First-principles data

Calculations on Ru (Im-3m) with r²SCAN yield a density of states within about 0.2 eV of the Fermi level of 1.806 states/eV per atom and a mean Fermi velocity of 3.944 10⁵ m/s.